DFT results

monoclinic ordered Mo₀.₇₅W₀.₂₅O₃ (No. 8) by r2SCAN+rVV10 => threshold energy for strong absorption (10 per micrometer) 3.310 eV, optical reflectivity at a wavelength of 589 nm 20.45 %, index of refraction at 589 nm 2.651, extinction coefficient at 589 nm 0.001, index of refraction at 193 nm 1.709, extinction coefficient at 193 nm 1.353
orthorhombic CsPrCdSe₃ (No. 63) by DFT (PBEsol) => DOS within ~0.4 eV of EF 0.939 states/eV per atom, spin polarization near EF 99.99 %, max. atomic spin moment ms 2.034 μ_B